| crystal | symmetry | theory | energy of mixing from NaF and KF in the Fm-3m structure [meV/atom] |
|---|---|---|---|
| cubic ordered K0.25Na0.75F | Pm-3m, no. 221 | optB88-vdW | 73.27 |